DFT results

compound; space group; theory; result
Al4GaV4; I4/mmm; r²SCAN; "log moment slope with log volume 2.37; hydrostatic bulk modulus 110 GPa"
BaCu2Zn3; P6/mmm; r²SCAN; "plasma frequency 5.62 eV; rms Fermi velocity 6.73 ×10⁵ m/s; resistivity times mean free path 11.5 ×10⁻¹⁶ Ω m²; lowest plasma frequency 4.61 eV; highest plasma frequency 7.24 eV; resistivity times mean free path along best axis 7.76 ×10⁻¹⁶ Ω m²"
Al2Ga4Mg3; C2/m; r²SCAN; "absorption of a small sphere in water (400 to 700 nm) 7.0 μm²/μm³; absorption of a small sphere in water (700 to 1350 nm) 4.0 μm²/μm³"
Mg2Mn3O8; Pmn2_1; r2SCAN+U; "shear modulus 72.5 GPa; Young's modulus 188 GPa; Poisson ratio 0.30; density 4.29 g/cm³; hydrostatic bulk modulus 152 GPa; universal anisotropy index 0.96"
Co3RhTi4; R-3m; r²SCAN; "states at the Fermi level per eV per atom of its element (Ti 3d) 0.94; states at the Fermi level per eV per atom of its element (Co 3d) 0.25; states at the Fermi level per eV per atom of its element (Rh 4d) 0.18"
N2SSc4Sn; P-6m2; r²SCAN; resistivity times mean free path along worst axis 174 ×10⁻¹⁶ Ω m²
Gd3OZn; Pm-3m; r²SCAN; "colour CIELAB (L*) 76; colour CIELAB (a*) 1; colour CIELAB (b*) 6; colour CIELAB (C*) 6"
C8H18MnN16O6; P-1; r2SCAN+rVV10; calculated least direct gap 1.53 eV
C6H4Ag2AsNO6; P21; r2SCAN+rVV10; "electron mass (along b) 3.3 m_e; electron mass (along a) 11 m_e"
Ta5W; P4/mmm; r²SCAN; states at the Fermi level 1.02 per eV per atom
RbCdAuSe2; Cmme; HSE; "calculated least direct gap 2.89 eV; calculated band gap with spin-orbit coupling 2.49 eV; calculated least direct gap with spin-orbit coupling 2.74 eV"
NbPd9Bi2; P4/mmm; r²SCAN; "quadrupole coupling size (Bi) 24.5 MHz; highest NQR line (Bi) 4.08 MHz"
Ba3Ga3Ge2; Cmcm; r²SCAN; "field gradient Vzz (Ge) -8.47 ×10²¹ V/m²; field gradient's asymmetry (Ge) 0.12; quadrupole coupling size (Ge) 40.2 MHz; highest NQR line (Ge) 6.68 MHz"
Sc2ZrFeCu2Al3; Amm2; r²SCAN; net moment 0.0 μB/atom
ordered SnSe0.5S0.5; P2_1/m; r2SCAN+rVV10; "calculated least direct gap slope with log volume 4.49 eV; hydrostatic bulk modulus 29.8 GPa"
AsFrNa2S4; I-42m; r2SCAN+rVV10; distance to the next valence band 0.00 eV